Calculated properties

Q: What does r²SCAN give for an In atom (bonded to 6 O; 2.69 Å from the defect) at an O vacancy (charge +2; the missing O was bonded to 3 In and 1 Ga; nearest metals In at 2.2 Å, In at 2.3 Å, Ga at 2.3 Å, In at 2.7 Å and In at 3.4 Å) in amorphous InGaZnO4 cooled from the melt at 270 K/ps (remark: not checked against measurements; a learned potential made the glass; the structure isn't a minimum in HSE06; without the cell's charged background, about 0.2 eV higher per unit of positive charge; with the core hole its sign may differ)?
A: The initial-state In 1s core-level shift (CLS) from the mean In binding energy in the defect-free film is 0.12 eV and the initial-state contribution to the In 1s binding energy shift, referenced to the same atom with no defect present is -0.04 eV.